DFT results

LDA gives the (010) surface of orthorhombic PtSi [Pnma] (7.3 Å film) a density of states within about 0.2 eV of the Fermi level of 0.385 states/eV per atom. PBEsol predicts that the (001) surface plane of nickel monosilicide [#59] (14.0 Å thin film) has a density of states within about 0.2 eV of the Fermi level of 0.409 states/eV per atom.